According to GGA-PBEsol, Ru2Co3PtAl6 [P4/mmm] has a density of states within about 0.4 eV of the Fermi level of 0.539 states/eV per atom, a spin polarisation near the Fermi level of 2.59 %, a shear modulus (Hill average) of 101.5 GPa, a Young's modulus (Hill average) of 260.4 GPa, an elastic constant C11 of 280.2 GPa and an elastic constant C12 of 169.0 GPa.
At the r2SCAN meta-GGA level, SnPd2S6 [C2/m, monoclinic] (remark: doubtful: it includes the strain energy of another functional's geometry) shows an energy of formation of -0.35 eV per atom.
At the HSEsol level, Cd6S2SeTe3 [Cm, monoclinic] (biaxial ε∥ = -2%, (001) plane) shows a calculated band gap of 1.06 eV.
At the GGA-PBEsol level, Ni2Hf3Si3Ge [Cm, monoclinic] shows a density of states within about 0.2 eV of the Fermi level of 0.329 states/eV per atom.
According to r2SCAN meta-GGA, UNiSn2 [P4/nmm] (remark: not the ground state) has a density of states within about 0.2 eV of the Fermi level of 0.810 states/eV per atom, a spin polarisation near the Fermi level of 30.40 % and a largest spin moment on one atom of 2.408 μB.
At the r2SCAN meta-GGA level, Cu2ScYTe4 [P2/m, monoclinic] shows a calculated smallest direct gap of 0.785 eV.
At the PBEsol+DMFT level, Cu3AgCo2 [P4/mmm, tetragonal] shows a calculated band gap of 0.00 eV.
At the r2SCAN meta-GGA level, MnFe3Ge4 [R3] (on the lattice of MnFe3Si4) shows a net moment of 0.65 μB per atom.
According to PET-OMat-S (machine-learned potential), TaHfScO6 [P-31c, trigonal] (biaxial ε∥ = -1.5%, (0001) plane) has an energy relative to the unstrained cell of 6.610 meV/atom and a mean in-plane stress, positive in tension of -5.764 GPa.
At the HISS level, Ti2VTaSe8 [P-1, triclinic] shows a calculated band gap of 0.00 eV.
At the MS2 level, stannite Cu2ZnGeSe4 [I-42m] (remark: doubtful: it includes the strain energy of another functional's geometry) shows an energy of formation of -0.30 eV per atom.
According to PET-MAD-S 1.6 (machine-learned potential), BiCaBaF [P4/nmm, tetragonal] has a bulk modulus of 33 GPa.